Tl2AuBr4 in P4/mmm
functional: r2SCAN+rVV10
basal-plane hole effective mass: 1.5 m₀

SrMnIrGe2 in I-4m2
functional: DFT (r2SCAN)
magnetization M: 0.00 μ_B/atom

C2H4AgN5O5 in Cc
functional: r2SCAN+rVV10
11 component of the elastic stiffness tensor in Voigt notation: 84.6 GPa
12 component of the elastic stiffness tensor in Voigt notation: 33.0 GPa
13 component of the elastic stiffness tensor in Voigt notation: 8.9 GPa
22 component of the elastic stiffness tensor in Voigt notation: 31.1 GPa
23 component of the elastic stiffness tensor in Voigt notation: 18.1 GPa
33 component of the elastic stiffness tensor in Voigt notation: 34.1 GPa

Rb3YSb2Se6 in C2/m
functional: r2SCAN+rVV10
E_f: -1.20 eV/atom

TiPd2Pt in Cmcm
functional: DFT (r2SCAN)
average volume per atom: 14.9 Å^3/atom

CsYHgSe3 in Cmcm
functional: r2SCAN+rVV10 shifted to the HSE06 gap
refractive index n (λ → ∞): 2.43
high-frequency dielectric constant: 5.88
refractive index n (λ = 589 nm): 2.63
long-wavelength Δn: 0.206
Δn at 589 nm: 0.291
energy at which direct absorption first reaches 1 per micrometre: 2.46 eV

Y2Co in C2/m
functional: DFT (r2SCAN)
Vzz at the Co nucleus: -3.15 ×10²¹ V/m²
Co-site field-gradient asymmetry parameter: 0.54
absolute value of the nuclear quadrupole coupling constant of cobalt: 32.0 MHz
highest ν_NQR(Co): 6.64 MHz

InZr4Te8 in R-3m
functional: r2SCAN+rVV10
perceptual lightness L*: 64
CIELAB a*: 10
yellowness (b*): 7
C*ab: 12

Mg2Pd4Cu3 in C2/m
functional: DFT (r2SCAN)
average volume per atom: 14.1 Å^3/atom

IrCuGa3 in C2/m
functional: DFT (r2SCAN)
density of states at the Fermi level with spin-orbit coupling: 0.24 per eV per atom

K2TaTe3O12 in R-3m
functional: DFT (r2SCAN)
mean Bader charge on potassium atoms: 0.93 e
mean Bader charge on tantalum atoms: 3.04 e
mean Bader charge on tellurium atoms: 3.33 e
mean Bader charge on oxygen atoms: -1.24 e

Nb3Al3N in Fd-3m
functional: DFT (r2SCAN)
imaginary dielectric function ε2 (interband only) at 0.5 eV: 15
imaginary dielectric function ε2 (interband only) at 0.75 eV: 23
imaginary dielectric function ε2 (interband only) at 1 eV: 29
imaginary dielectric function ε2 (interband only) at 1.25 eV: 26
imaginary dielectric function ε2 (interband only) at 1.5 eV: 24
imaginary dielectric function ε2 (interband only) at 2 eV: 28